Calculated properties

clean Cu(111) vs. amorphous HfO$_{2}$ with 6.7 OH/nm², initial uptake of methoxo(methyl)bis(methylcyclopentadienyl)hafnium after the inhibitor bis(dimethylamino)dimethylsilane (100 Pa; a full layer wherever it stays), gas-phase precursor at a pressure of 10 Pa; transition-state theory on rev-vdW-DF2//r2SCAN+rVV10 (no better than guessing on published processes) (remark: this method missed its lab check on sticking probabilities; first steps on ideal surfaces, not a film's selectivity; one patch of a glass that a learned potential made; the limits are for a further step that takes 1 s or no time; this approach missed its lab check on selectivity; uptake on Cu(111) may be too high; uptake on HfO2 is rough); lower estimate of log10 of the relative uptake rate, Cu(111) vs. HfO$_{2}$, at T = 150 °C 13.9; lower estimate of log10 of the relative uptake rate, Cu(111) vs. HfO$_{2}$, at T = 250 °C 11.4; lower estimate of log10 of the relative uptake rate, Cu(111) vs. HfO$_{2}$, at T = 350 °C 9.7; upper bound on log10 of the uptake-rate ratio, Cu(111) to HfO$_{2}$, at 150 °C 23.7; upper bound on log10 of the uptake-rate ratio, Cu(111) to HfO$_{2}$, at 250 °C 19.4; upper bound on log10 of the uptake-rate ratio, Cu(111) to HfO$_{2}$, at 350 °C 16.5